When Mg at a substitutional site neighboring a lattice vacancy (MgC–VC) in cubic diamond (carbon) (charge -2, spin 1, about D3d symmetry) is calculated with PBEsol on HSE06 geometries, the total spin population on the C atoms is 1.93 electrons and the total spin population on the Mg atoms is 0.07 electrons.